DFT results

Compound	Symmetry	Method	Enthalpy of mixing ΔH_mix from the C2 end members LaYNb2O8 and LaYTa2O8 [meV atom⁻¹]
LaYTaNbO8	C2	DFT-PBE	0.996